formula, symmetry, system, method, remark, result
Sr9In3O2, P-3m1, -, rev-vdW-DF2, -, N(E) within ~0.4 eV of EF 0.816 states/eV per atom
Co4Pd3Pt3Ni2, P1, -, PBEsol, -, N(E) within ~0.4 eV of EF 1.173 states/eV per atom; spin polarisation of the electronic states near the Fermi level -57.00 %; maximum local spin moment 1.962 μ_B; energy relative to the composition-weighted average of Co2Pd3Ni and Co2Pt3Ni in their Cm forms -14.25 meV/atom
Hf3Ti2C5, C2/m, "tantalum replacing titanium (Ta_Ti), on 1 of 6 sublattice sites", r²SCAN+SOC, -, N(E) within ~0.4 eV of EF 0.146 states/eV per atom
MgCdTe2, C2/m, "neutral cadmium antisite on the tellurium site (Cd_Te) (next to 4 Cd and 2 Mg), calculated in a cell of 48 atoms", r²SCAN+SOC, -, N(E) within ~0.4 eV of EF 0.104 states/eV per atom
V2RhC, P63/mmc, -, HISS, -, N(E) within ~0.4 eV of EF 0.501 states/eV per atom
Pt2B, Fddd, -, WC, -, N(E) within ~0.4 eV of EF 0.304 states/eV per atom
YRh4NiGa2, P4/mmm, "neutral yttrium antisite on the gallium site (Y_Ga) (8-fold site), calculated in a cell of 32 atoms", PBEsol, -, N(E) within ~0.4 eV of EF 0.774 states/eV per atom; spin polarisation of the electronic states near the Fermi level -24.05 %; net spin magnetization integrated over the cell 4.432 μ_B; maximum local spin moment 0.590 μ_B
rock-salt GaTe, Fm-3m, -, HISS, doubtful, N(E) within ~0.4 eV of EF 0.423 states/eV per atom
Sc3InC, R-3m, "boron replacing carbon (B_C), on 1 of 7 sublattice sites", PBEsol, -, N(E) within ~0.4 eV of EF 0.560 states/eV per atom
Zr2Pd2Ag2InAl, P-4m2, -, mBEEF, -, N(E) within ~0.4 eV of EF 0.405 states/eV per atom
YbCu2, P63/mmc, "gold replacing copper (Au_Cu) (site 2 of 2), x_Au = 12.5%", WC, "doubtful: the average over energy may be far from the value at the Fermi level itself, and can even change the other way", N(E) within ~0.4 eV of EF 3.079 states/eV per atom
Ga4AlN2P3, R3m, "Pb substituting for Ga (site 3 of 4), 1 in 12", r2SCAN, -, N(E) within ~0.4 eV of EF 0.164 states/eV per atom
Ta5Ti2C7, R-3m, "silicon replacing carbon (Si_C) (site 1 of 4), x_Si = 14.3%", PBEsol, -, N(E) within ~0.4 eV of EF 0.362 states/eV per atom
Mg6CrMnO8, P4/mmm, "neutral magnesium vacancy (V_Mg) (site 1 of 3), calculated in a cell of 32 atoms", r2SCAN, -, N(E) within ~0.4 eV of EF 0.064 states/eV per atom; spin polarisation of the electronic states near the Fermi level 100 %; net spin magnetization integrated over the cell 16 μ_B; maximum local spin moment 4.188 μ_B
V12AuGa3, Pmmm, "neutral vanadium vacancy (Vac_V) (site 3 of 5), calculated in a cell of 32 atoms", r²SCAN+SOC, -, N(E) within ~0.4 eV of EF 1.216 states/eV per atom
Nb5S2, I4/mmm, "neutral Nb vacancy (4-fold site), 35-atom cell", HISS, -, N(E) within ~0.4 eV of EF 0.474 states/eV per atom
TiSi3TaC5, P3m1, "nitrogen replacing carbon (N_C) (site 2 of 5), on 1 of 20 sublattice sites", PBEsol, -, N(E) within ~0.4 eV of EF 0.187 states/eV per atom
Hf5NbN6, R32, "titanium replacing hafnium (Ti_Hf) (site 2 of 2), on 1 of 20 sublattice sites", r2SCAN, -, N(E) within ~0.4 eV of EF 0.281 states/eV per atom
IrCo14Ni, P4/mmm, "gallium replacing cobalt (Ga_Co) (site 5 of 5), on 1 of 28 sublattice sites", PBEsol, -, N(E) within ~0.4 eV of EF 1.208 states/eV per atom; spin polarisation of the electronic states near the Fermi level -48.21 %; maximum local spin moment 1.745 μ_B
Sc2AgAl2, P4/mbm, "neutral silver antisite on the scandium site (Ag_Sc), calculated in a cell of 30 atoms", mBEEF, -, N(E) within ~0.4 eV of EF 0.627 states/eV per atom
tetragonal SrRuO3, I4/mcm, "silicon replacing oxygen (Si_O) (6-fold site), on 1 of 24 sublattice sites", r2SCAN, -, N(E) within ~0.4 eV of EF 0.270 states/eV per atom; spin polarisation of the electronic states near the Fermi level -79.54 %; net spin magnetization integrated over the cell 14.04 μ_B; maximum local spin moment 1.285 μ_B
LaPd2Al4Si, P4/nmm, "Cu substituting for Si, 1 in 4", PBEsol, -, N(E) within ~0.4 eV of EF 0.405 states/eV per atom
LaRuFeP2, I-4m2, -, LDA, -, N(E) within ~0.4 eV of EF 0.617 states/eV per atom
Ca2Pd4Ge3Si, P-4m2, "neutral germanium antisite on the calcium site (Ge_Ca), calculated in a cell of 30 atoms", HISS, -, N(E) within ~0.4 eV of EF 0.335 states/eV per atom
Zr3C2, Immm, -, r2SCAN, -, N(E) within ~0.4 eV of EF 0.436 states/eV per atom; Hill shear modulus 111.8 GPa; Young's modulus E in the Hill approximation 273.6 GPa; νH 0.224; longitudinal wave speed cL in a polycrystal 7.071 km s⁻¹; polycrystalline transverse sound velocity 4.217 km s⁻¹
Ta3Nb2TiC6, P-1, "Si substituting for C (next to 2 Nb, 3 Ta and 1 Ti), 1 in 12", r2SCAN, -, N(E) within ~0.4 eV of EF 0.323 states/eV per atom
Ca4Ir, I41/amd, -, r²SCAN+SOC, -, N(E) within ~0.4 eV of EF 0.571 states/eV per atom
TiAl, Pmma, "Zr substituting for Ti (next to 6 Al and 6 Ti), 1 in 16", r2SCAN, -, N(E) within ~0.4 eV of EF 0.925 states/eV per atom
HfZrTa2Se8, C2/m, -, optB88-vdW, -, N(E) within ~0.4 eV of EF 0.386 states/eV per atom
Ba2MgZn3Si4, P-4m2, "lithium replacing zinc (Li_Zn) (4-fold site), on 1 of 12 sublattice sites", r²SCAN+SOC, -, N(E) within ~0.4 eV of EF 0.261 states/eV per atom
RhPtCu2, Cm, "gold replacing platinum (Au_Pt), on 1 of 9 sublattice sites", PBEsol, -, N(E) within ~0.4 eV of EF 0.966 states/eV per atom
gersdorffite-P213 (NiAsS), -, "neutral sulfur vacancy (V_S), calculated in a cell of 24 atoms", PBEsol, -, N(E) within ~0.4 eV of EF 0.476 states/eV per atom